Simulation summary

## YAsO(100) surface (space group Imm2), 7.8-Å-thick slab
PBEsol results
work function: 3.18 eV

## RhPt2Al3, slab cut parallel to the (110) plane, ~8 Å thick
PBEsol results
work function: 4.96 eV

## AuCu5Sn6(11-20) surface (space group P-31m), 10.8-Å-thick slab
r2SCAN results
work function: 4.46 eV

## TaW2Mo8(001) surface (space group C2/m), 5.9-Å-thick slab
r²SCAN+SOC results
work function: 3.82 eV

## HfAg4Zn5(110) surface (space group P4/mmm), 6.5-Å-thick slab
PBEsol results
work function: 4.44 eV

## ScAuIn(10-10) surface (space group P6_3/mmc), 4.1-Å-thick slab
PBEsol results
work function: 3.21 eV

## IrRh2Pt(11-20) surface (space group R-3m), 8.1-Å-thick slab
r²SCAN+SOC results
work function: 4.84 eV

## YFe6Si6 (space group P6/mmm), (10-11) surface, 3.7 Å film
PBEsol results
work function: 4.74 eV

## BaPd2Ga(11-20) surface (space group R-3m), 13.1-Å-thick slab
r2SCAN results
work function: 3.10 eV

## MnPt5(010) surface (space group Cmmm), 11.7-Å-thick slab
PBEsol results
work function: 5.55 eV

## Ti2W3(0001) surface (space group R-3m), 13.7-Å-thick slab
LDA results
work function: 3.07 eV

## Sr3PdSn3Bi2(10-10) surface (space group P-62m), 21.2-Å-thick slab
BEEF-vdW results
work function: 3.16 eV

## TiRu2Ge, slab cut parallel to the (110) plane, ≈8 Å thick, Ge → Si substitution at the outermost Ge sites
r2SCAN results
work function: 4.37 eV

## FeRh2Al3(110) surface (space group P4/mmm), 4.1-Å-thick slab
HSE06 results
work function: 4.65 eV

## La4Sc, slab cut parallel to the (110) plane, parent-cubic {100} orientation, thickness of about 8 Å, with replacement of the outermost lanthanum by yttrium
PBEsol results
work function: 2.94 eV

## CsCo2S2(100) surface (space group I4/mmm), 3.7-Å-thick slab
PBEsol results
work function: 4.16 eV

## SrCuMnGe2(100) surface (space group I-4m2), 8.4-Å-thick slab
HISS results
work function: 3.97 eV

## Mn4CoAl5(110) surface (space group P4/mmm), 7.8-Å-thick slab
HSE06 results
work function: 4.46 eV

## ReFeP, slab cut parallel to the (010) plane, ~8 Å thick
PBEsol results
work function: 4.96 eV

## Co3PdNi6(010) surface (space group P2_1/m), 3.5-Å-thick slab
HISS results
remark: doubtful
work function: 4.50 eV

## Fe6Co (space group I4/mmm), (110) surface, 7.9 Å film
PBEsol results
work function: 4.96 eV

## VRu3, (111) film, about 9 Å thick, with Zn for the outermost Ru
LDA results
work function: 4.67 eV

## Sc2PBi (space group R-3m), (11-20) surface, 5.7 Å film
BEEF-vdW results
work function: 4.36 eV

## CaAg2Ga(100) surface (space group Pnma), 7.7-Å-thick slab
LDA results
work function: 3.14 eV

## ReOF2, neutral V_Re in a sheet, 32-atom simulation cell
BEEF-vdW results
remark: doubtful
work function: 7.46 eV

## HfTa4C5 (tetratantalum hafnium pentacarbide) (space group I4/mmm), (110) surface, 8.9-Å-thick slab
r2SCAN results
work function: 3.37 eV

## Hf2TiN2(001) surface (space group C2/m), 22.5-Å-thick slab
MS1 results
work function: 3.06 eV

## PdSn4(101) surface (space group P4/nbm), 8.5-Å-thick slab
PBEsol results
work function: 4.23 eV

## NiGe2 (nickel digermanide) (space group Fm-3m), (111) surface, 13.1-Å-thick slab
PBEsol results
work function: 4.46 eV

## La2Sb (space group P4/nmm), (100) surface, 9.2 Å film
v2-sregTM results
work function: 2.95 eV

## PtTa2Se6, freestanding sheet
PBEsol results
work function: 5.03 eV

## BaIrPdIn2(100) surface (space group P4/nmm), 4.7-Å-thick slab
r2SCAN results
work function: 2.77 eV